First-principles data

Formula	Case	Theory	Remark	Result
otherwise H-covered Ge(001) with a (2×1) reconstruction	reaction Si2Cl6(g) → Si2Cl5* + Cl* (dissociative adsorption) at the two atoms of one dimer (bare Ge and bare Ge), 2.56 nm² simulation cell	HSE06-D3(BJ)//r2SCAN+rVV10 with a ωB97M-V cluster correction	not checked against measurements	ΔE_ads before reaction (negative if bound) -0.72 eV; reaction energy from separated reactants to product -2.12 eV
amorphous SiO2 with 4.1 F per nm²	ligand transfer F* + Si(CH3)3(NMe2) → NMe2* + SiF(CH3)3, which hands NMe2 to a top Si atom (originally bonded to 3 O and 1 F), 1.45 nm² cell	rev-vdW-DF2//r2SCAN+rVV10	not checked against measurements; one patch of a glass that a learned potential made; the surface is metastable, as it has a lower form	adsorption energy of the reactant in the initial state, negative when bound -0.45 eV; ΔE (separated reactants → separated products) -0.36 eV; energy change from the separated reactants to the products as adsorbed, desorption not included -0.43 eV; ΔE_des of the gaseous product 0.07 eV
H-covered Si(100)-(2×1) at 1 ML (one H per dimer atom)	reaction Si-H* + Cu(dmap)2 → Si-Cu(dmap)* + Hdmap (ligand exchange on a hydrogen-ended surface; dmap = 1-dimethylamino-2-propoxo), 1.18 nm² simulation cell	HSE06-D3(BJ)//r2SCAN+rVV10	not checked against measurements	ΔE_ads before reaction (negative if bound) -0.83 eV; energy of the separated products relative to the separated reactants 0.25 eV; reaction energy for the lowest-energy site found, between separated reactants and separated products -0.06 eV; E_rxn with the gaseous product still adsorbed, relative to the separated reactants -0.86 eV; energy of desorption of the gaseous product 1.12 eV
(0001) surface of β-Si3N4 with 6.0 NH2 nm⁻² and 6.0 NH nm⁻²	etch step (*N)2SiF2 + HF(g) → (*N)SiF3 + *NH (HF breaking the Si-N back bond; once the site has reacted with 1 HF; the site also has a dative bond to *NH2), in-plane supercell area: 1.50 nm2	ωB97M-V//r2SCAN+rVV10	not checked against measurements	adsorption energy of the reactant in the initial state, negative when bound -0.75 eV; reaction energy relative to the separated reactants -0.96 eV